Within r²SCAN, Ti5Ru4Rh (space group P4/mmm) is found to have a cell parameter a of 3.075 Å, a length of lattice vector c of 15.29 Å, a D_calc of 8.572 g/cm3, a mean NN distance of 2.648 Å and a minimum atomic pair distance r_min of 2.635 Å.
A Mn_{Sn} center (site 1 of 2) in ordered Sn0.5Ge0.5 (space group P-4m2) (1-in-16 replacement) was studied in r²SCAN, where its cell parameter a equals 4.272 Å, its length of lattice vector c equals 12.49 Å, its mean dopant–neighbour distance over the 4 closest atoms equals 2.590 Å and its lattice volume change on a per-atom basis equals -1.275 %.
A Sb_{Mg} center in chalcopyrite MgSiAs2 (1-in-16 replacement) was studied in r²SCAN, where its cell parameter a equals 5.973 Å, its length of lattice vector c equals 10.56 Å, its mean dopant–neighbour distance over the 4 closest atoms equals 2.796 Å and its lattice volume change on a per-atom basis equals 0.726 %.
In6Se3S2 (space group C2/m) was studied in r²SCAN, where its cell parameter a equals 6.947 Å, its lattice parameter b equals 4.011 Å and its length of lattice vector c equals 20.50 Å.
A Sb_{P} center in BaScP2O8 (space group P-3m1) (1-in-6 replacement) was studied in r²SCAN, where its cell parameter a equals 5.371 Å, its length of lattice vector c equals 7.424 Å, its mean dopant–neighbour distance over the 4 closest atoms equals 1.860 Å and its lattice volume change on a per-atom basis equals 3.551 %.
In experiments on Ca3Al2O6 (Pa-3), the density is 3.038 g/cm³. Within HSE06, Ca3Al2O6 (space group I4/mmm) is found to have a cell parameter a of 3.653 Å, a length of lattice vector c of 18.91 Å, a D_calc of 3.554 g/cm3, a mean NN distance of 1.957 Å and a minimum atomic pair distance r_min of 1.780 Å.
Zr6ZnN (space group P-1) was studied in r²SCAN, where its cell parameter a equals 5.089 Å, its lattice parameter b equals 5.784 Å and its length of lattice vector c equals 5.924 Å.
Cd6ZnS2Se5 (space group R3m) was studied in r²SCAN, where its cell parameter a equals 4.232 Å and its length of lattice vector c equals 72.94 Å.
Sb substituting for Se (site 4 of 6) in CaAsSe3 (space group P1) (1 in 18) was studied in r²SCAN, where its cell parameter a equals 5.935 Å, its lattice parameter b equals 5.832 Å, its length of lattice vector c equals 8.478 Å, its mean dopant–neighbour distance over the 6 closest atoms equals 3.100 Å and its lattice volume change on a per-atom basis equals -0.669 %.
BaI2 (space group P31m) was studied in r²SCAN, where its cell parameter a equals 9.220 Å and its length of lattice vector c equals 5.217 Å.
Within r²SCAN, ZrTiNb2N4 (space group P3m1) is found to have a cell parameter a of 3.015 Å and a length of lattice vector c of 10.88 Å.
Within r²SCAN, an Ag_{Cu} center in Mg3Y2Cu (space group R-3m) (1-in-4 replacement) is found to have a cell parameter a of 5.871 Å, a length of lattice vector c of 14.17 Å, a mean dopant–neighbour distance over the 6 closest atoms of 2.943 Å and a lattice volume change on a per-atom basis of 1.038 %.